## Mg4Rh2Ag3 [P-3m1]
HSE06 results
calculated E_gap: 0.00 eV

## tetragonal calcium gold copper germanide (CaAuCuGe2) [I-4m2], (100) surface, 4.2 Å thick film
r2SCAN+SOC results
remark: doubtful
D(E) averaged from about 0.2 eV below to about 0.2 eV above E_F: 0.389 states/eV per atom

## rhombohedral rubidium potassium lead iodide (RbKPb2I6) [R3], K_i (q = 0) defect, supercell size: 30 atoms, reference: pure elements
r2SCAN+rVV10 results
E_f: -0.78 eV

## monoclinic La8P8Se7S [Pm]
PBE0 results
calculated E_gap: 1.50 eV